When Rb3ReN3 in C2/m is calculated with HSE06, the computed minimum vertical gap between the valence and conduction bands is 2.52 eV.